5-layer stack of BN in Ab Bc Ca Ac Ca stacking, stacking listed bottom to top, anions in uppercase / rev-vdW-DF2 (remark: not checked against measurements) / average electrostatic potential at the atoms of layer 2 relative to those of layer 1 (layers numbered from the bottom) 163.0 mV / average electrostatic potential at the atoms of layer 3 relative to those of layer 2 (layers numbered from the bottom) 141.1 mV / average electrostatic potential at the atoms of layer 4 relative to those of layer 3 (layers numbered from the bottom) 3.0 mV / average electrostatic potential at the atoms of layer 5 relative to those of layer 4 (layers numbered from the bottom) -28.4 mV
a 5-layer stack of MoS2 in AbA BaB CbC BaB AbA stacking, sites lettered from the bottom, anions in capitals / rev-vdW-DF2 with spin-orbit coupling (remark: not checked against measurements) / average electrostatic potential at the atoms of layer 2 relative to those of layer 1 (layers numbered from the bottom) 10.3 mV / average electrostatic potential at the atoms of layer 3 relative to those of layer 2 (layers numbered from the bottom) 62.3 mV / average electrostatic potential at the atoms of layer 4 relative to those of layer 3 (layers numbered from the bottom) -62.3 mV / average electrostatic potential at the atoms of layer 5 relative to those of layer 4 (layers numbered from the bottom) -10.3 mV